DFT results

1. α-cristobalite SiO2(101) with 4.9 single silanols per nm², etch step (*NH)2(*O)SiF + HCl(g) → (*NH)(*O)SiClF···*NH2 (HCl adding across the Si-N back bond; NH in place of two of the site's O neighbours), 1.63 nm² cell: r2SCAN+rVV10 (remark: this method missed its lab check on barriers; the saddle covers only part of the step) E(TS) − E(adsorbed state) 0.55 eV, saddle-point energy relative to the separated reactants 0.14 eV, reverse activation energy 0.21 eV
2. TiN(100) at zero adsorbate coverage, etch step *Ti + *NH2 + HBr(g) → *Ti-Br + NH3(g) (HBr turning NH2 into NH3; once the site has reacted with 2 HBr), surface unit cell of 1.16 nm²: rev-vdW-DF2//r2SCAN+rVV10 (remark: not checked against measurements; a barrierless path may exist) reaction barrier with respect to the path's starting point 0.48 eV, saddle-point energy relative to the separated reactants -0.36 eV, reverse barrier height referenced to the adsorbed products 1.86 eV, overall barrier including desorption (largest rise from any state to a later one) 0.92 eV
3. Si0.5Ge0.5(100)(2×1) at 1 ML H coverage (one H on each dimer atom), reaction Ge-H* + Hf(NMe2)4 → Ge-Hf(NMe2)3* + HNMe2 (Hf(NMe2)4 = tetrakis(dimethylamido)hafnium), 1.22 nm² surface unit cell: HSE06-D3(BJ)//r2SCAN+rVV10 (remark: r2SCAN+rVV10 missed its lab check on barriers; one random arrangement of the alloy) surface reaction barrier starting from the adsorbed state 0.33 eV, ΔE‡ relative to the separated reactants -0.50 eV
4. amorphous HfO2 with 6.7 OH per nm², reaction O-H* + MoO2Br2 → O-MoO2Br* + HBr, 1.19 nm² cell: HSE06-D3(BJ)//r2SCAN+rVV10 (remark: r2SCAN+rVV10 missed its lab check on barriers; one patch of a glass that a learned potential made) surface reaction barrier starting from the adsorbed state 0.79 eV, ΔE‡ relative to the separated reactants -1.27 eV
5. H-passivated Si(001)-(2×1) with nonrebonded SB step edges, reaction SiH4(g) + H* → SiH3* + H2(g) (exchange with a surface group; the molecule's Si atom gives one of its own H atoms to the leaving group, and takes the surface's) at a surface Si atom at a step's edge, surface cell area 4.73 nm²: HSE06-D3(BJ)//r2SCAN+rVV10 (remark: not checked against measurements; a lower path may exist) barrier height referenced to the adsorbed state 2.36 eV, ΔETS with reactants at infinite separation as reference 2.09 eV, Eb,rev referenced to the adsorbed products 2.29 eV, overall energy barrier including desorption (largest rise from any state to a later one) 2.36 eV
6. β-Si3N4(0001) with 6.0 OH/nm² and 6.0 NH/nm², reaction O-H* + Hf(OtBu)4 → O-Hf(OtBu)3* + tBuOH (Hf(OtBu)4 = tetrakis(tert-butoxo)hafnium), 1.50 nm² surface unit cell: r2SCAN+rVV10 (remark: this method missed its lab check on barriers; the slab has a lower form) surface reaction barrier starting from the adsorbed state 0.33 eV, ΔE‡ relative to the separated reactants -0.75 eV
7. Cu2O(100) slab with 5.6 bridge-bonded OH per nm² (native Cu oxide model), reaction OH* + aniline → NHPh* + H2O, 1.43 nm² surface unit cell: HSE06-D3(BJ)//r2SCAN+rVV10 (remark: r2SCAN+rVV10 missed its lab check on barriers) surface reaction barrier starting from the adsorbed state 0.84 eV, ΔE‡ relative to the separated reactants -0.13 eV
8. Ru(0001) at a terrace loading of 6.0 Cl/nm², etch step *RuCl2 + *Cl → RuCl3(g) (the Ru is an adatom, and takes Cl from the terrace), surface unit cell of 1.01 nm²: RPBE//r2SCAN+rVV10 (remark: not checked against measurements) forward activation energy 0.14 eV
9. 5-fold site of α-AlF3(01-12), ligand transfer F* + SnCl4 → Cl* + SnFCl3, which hands Cl to a top Al atom (originally bonded to 5 F), surface unit cell of 1.92 nm²: rev-vdW-DF2//r2SCAN+rVV10 (remark: r2SCAN+rVV10 missed its lab check on barriers; no saddle was found; the ligand ends on another atom) E(TS) − E(adsorbed state) 1.78 eV
10. OH-terminated anatase TiO2(001) with 4.7 terminal OH groups per nm², reaction O-H* + InMe3 → O-InMe2* + CH4 (first ligand exchange), surface cell area 1.28 nm²: ωB97M-V//r2SCAN+rVV10 (remark: r2SCAN+rVV10 missed its lab check on barriers) barrier height referenced to the adsorbed state 0.65 eV, ΔETS with reactants at infinite separation as reference -0.32 eV
11. amorphous Al2O3 with 7.2 F per nm², ligand transfer F* + AlH(CH3)2 → H* + AlF(CH3)2, which hands H to a top Al atom (originally bonded to 2 O and 2 F), 1.11 nm² cell: rev-vdW-DF2//r2SCAN+rVV10 (remark: r2SCAN+rVV10 missed its lab check on barriers; no saddle was found; one patch of a glass that a learned potential made; the barrier may be largely the molecule's release from another site; the surface is metastable, as it has a lower form) E(TS) − E(adsorbed state) 1.34 eV
12. 4H-SiC(0001) with single-bilayer steps and hydrogen passivation everywhere but the reaction site, reaction SiCl4(g) → SiCl3* + Cl* (dissociative adsorption) at two neighbouring atoms of a step's edge (bare C and bare C), surface cell area 2.62 nm²: rev-vdW-DF2//r2SCAN+rVV10 (remark: r2SCAN+rVV10 missed its lab check on barriers; a spin crossing wasn't calculated) barrier height referenced to the adsorbed state 1.29 eV, ΔETS with reactants at infinite separation as reference 0.94 eV, reverse activation energy 2.30 eV, maximum uphill energy along the reaction pathway, from any state to any later one 1.29 eV
13. Ge(001)-(2×1) with all other surface sites capped by Cl, reaction Si2H6(g) → Si2H5* + H* (dissociative adsorption) at the two atoms of one dimer (bare Ge and bare Ge), surface cell area 2.56 nm²: HSE06-D3(BJ)//r2SCAN+rVV10 with a ωB97M-V cluster correction (remark: r2SCAN+rVV10 missed its lab check on barriers) barrier height referenced to the adsorbed state 0.97 eV, ΔETS with reactants at infinite separation as reference -0.06 eV, reverse activation energy 1.82 eV, maximum uphill energy along the reaction pathway, from any state to any later one 0.97 eV